Simulation summary

CaYSe2 (space group P4/mmm)
functional: r²SCAN
energy of formation: -2.16 eV per atom

TaNbPd6 (space group P21/m), 2 + 2 superlattice
functional: r²SCAN
energy of formation: -0.46 eV per atom